Ru7Co in Amm2, +1% uniaxial strain along [001]
functional: GFN1-xTB (tight binding)
atomic volume: 13.6 Å³/atom